DFT results

We ran r2SCAN+rVV10 on the reaction Si-H* + Si3H8 → Si-SiH2(SiH3)* + SiH4 on H-capped silicon (100)-(2×1) surface, one H on each atom of the dimers (1.18 nm² cell) and found that its H-Si distance at the transition state (a bond that the reaction forms) is 1.79 Å, its Si-Si distance at the transition state (a bond that the reaction forms) is 2.57 Å, its Si-H distance at the transition state (a bond that the reaction breaks) is 1.86 Å, its Si-Si distance at the transition state (a bond that the reaction breaks) is 2.52 Å and its lower bound on the transition state's imaginary frequency is 597 cm-1.